First-principles data

[r2SCAN+rVV10] SiMe3Cl adsorbed on bare Ge(100), with buckled dimers (p(2×2)), undissociated, 0.78 molecules/nm²: adsorbate charge state from Bader charge analysis (net charge, electron gain negative) = 0.02 e, ΔE_vac on adsorption = -0.70 eV